Simulation summary

Compound; Space group; System; Functional; Remark; Hole effective mass (harmonic mean over directions) [mₑ]
C₈H₂₆Al₂N₄; P1̄; (001) biaxial strain, ε_∥ = +2%, ε_⊥ = 0; rVV10; doubtful; 3.236